Simulation summary

r²SCAN predicts that a neutral Cu vacancy in IrCuAl4 (I422) (24-atom cell) has a density of states within about 0.4 eV of the Fermi level of 0.383 states/eV per atom.
GGA-PBEsol gives HfZrTi2Ge4Si4 (C2) a density of states within about 0.4 eV of the Fermi level of 0.353 states/eV per atom.
r²SCAN predicts that a neutral missing titanium atom (VTi) in TiMoN (P3m1, #156) (calculated in a cell of 27 atoms) has a density of states within about 0.4 eV of the Fermi level of 0.497 states/eV per atom.
GGA-PBEsol predicts that cubic Laves phase SrPd2 (Fd-3m) has a density of states within about 0.4 eV of the Fermi level of 0.452 states/eV per atom.
GGA-PBE predicts that antimony on the lead site (SbPb) (site 2 of 2) in Pb2Ge5Si5 (P3m1, #156) (1 of 6 replaced) has a density of states within about 0.4 eV of the Fermi level of 0.154 states/eV per atom.
PBE+D3(BJ) predicts that nickel on the zinc site (NiZn) in Ta2ZnS4 (P-3m1, #164) (1 of 4 replaced) (remark: doubtful) has a density of states within about 0.4 eV of the Fermi level of 0.226 states/eV per atom and a spin polarisation near the Fermi level of -23.62 %.
GGA-PBEsol gives germanium on the silicon site (GeSi) in ZnSiSb2 (R3m, #160) (1 of 13 replaced) a density of states within about 0.4 eV of the Fermi level of 0.228 states/eV per atom.
WC predicts that TiMo3N2 (Imm2, #44) has a density of states within about 0.4 eV of the Fermi level of 0.472 states/eV per atom.
GGA-PBEsol predicts that carbon on the nitrogen site (CN) in TaMoN2 (P63/mmc, #194) (1 of 16 replaced) (remark: doubtful: the cells may differ in a second way, such as a distortion that only some of them made, so their differences needn't come from the stated change) has a density of states within about 0.4 eV of the Fermi level of 0.261 states/eV per atom.
GGA-PBE predicts that Ti2VC3 (Immm, #71) has a density of states within about 0.4 eV of the Fermi level of 0.318 states/eV per atom.
r²SCAN predicts that WMoAl10 (P312, #149) has a density of states within about 0.4 eV of the Fermi level of 0.179 states/eV per atom.
GGA-PBEsol predicts that C substituting for Ge (next to 1 Si and 3 Sn) in SnSiGe2 (R3m) (6.25% C) has a density of states within about 0.4 eV of the Fermi level of 0.101 states/eV per atom.
GGA-PBEsol predicts that lithium on the nickel site (LiNi) (site 2 of 5) in IrPd2Ni5Si8 (Pm, #6) (dopant: Li, 10%) has a density of states within about 0.4 eV of the Fermi level of 0.319 states/eV per atom.
PW91 gives Ti3V2Si3 (P63/mcm, #193) (remark: doubtful: the average over energy may be far from the value at the Fermi level itself, and can even change the other way) a density of states within about 0.4 eV of the Fermi level of 0.694 states/eV per atom.
RPBE+U gives Fe3O4 (F-43m, #216) a density of states within about 0.4 eV of the Fermi level of 0.327 states/eV per atom, a spin polarisation near the Fermi level of -100 % and a largest spin moment on one atom of 4.332 μB. As measured, Fe3O4 (Fd-3m) has an ordered moment of 3.6 μB (single crystal, for Fe, 298 K, B (octahedral) site, possibly 1.2% Ti, room temperature uncertain).
GGA-PBEsol gives silicon on the arsenic site (SiAs) in SrAg4AsSb (R3m, #160) (1 of 4 replaced) a density of states within about 0.4 eV of the Fermi level of 0.197 states/eV per atom.
WC gives indium on the silicon site (InSi) (next to 6 Ni and 3 Pd) in Pd3Ni3GeSi2 (P-6, #174) (dopant: In, 25%) a density of states within about 0.4 eV of the Fermi level of 0.370 states/eV per atom.
GGA-PBEsol predicts that indium on the lithium site (InLi) in LiBa3N (P63/mmc, #194) (1 of 6 replaced) has a density of states within about 0.4 eV of the Fermi level of 0.786 states/eV per atom.
GGA-PBEsol gives silicon on the nitrogen site (SiN) in Sc3NTe3 (P-62m, #189) (1 of 4 replaced) (remark: doubtful) a density of states within about 0.4 eV of the Fermi level of 0.364 states/eV per atom.
rev-vdW-DF2 predicts that Zn substituting for Al (site 1 of 3) in NbWAl6 (Cmmm) (1 in 24) has a density of states within about 0.4 eV of the Fermi level of 0.270 states/eV per atom.
LDA (VWN) predicts that W2HfTiO8 (Pmmm, #47) has a density of states within about 0.4 eV of the Fermi level of 0.465 states/eV per atom.
r²SCAN gives HfTi (C2/m, #12) a density of states within about 0.4 eV of the Fermi level of 0.984 states/eV per atom.
LDA predicts that aluminum on the gallium site (AlGa) (site 3 of 3) in Y2CoGa8 (Cmmm, #65) (1 of 24 replaced) has a density of states within about 0.4 eV of the Fermi level of 0.323 states/eV per atom.
r²SCAN gives Si4GeC3 (P3m1, #156) a density of states within about 0.4 eV of the Fermi level of 0.189 states/eV per atom.